{"compound": "BBr3 + CH3SH → BBr2SCH3 + HBr protolysis transition state in the gas phase", "system": "on the singlet potential energy surface", "method": "ωB97X-D3(BJ)", "length of the developing hydrogen–bromine bond [Å]": 1.67, "MBO of the forming H–Br bond": 0.51}
{"compound": "pre-reaction complex of the gas-phase protolysis Ti(CH3O)2Br2 + CH3OH → Ti(CH3O)3Br + HBr", "system": "singlet state", "method": "ωB97X-D3(BJ)", "distance between the H and Br atoms that become bonded in the reaction [Å]": 2.62, "Mayer bond order for the hydrogen–bromine bond established in the course of the reaction": 0.03}